Computed values

| crystal | system | theory | E[S = 1] − E[S = 0] [kJ/mol] |
|---|---|---|---|
| gaseous Os(C9H12)(acac)2 (C9H12 has SMILES C1=CC2CC=CC(C1)C2) | from the crystal structure (P-1, Z = 2, primitive cell), Ru-analogue packing assumed (hypothetical) | r2SCAN on an unrelaxed geometry taken from a crystal | 231 |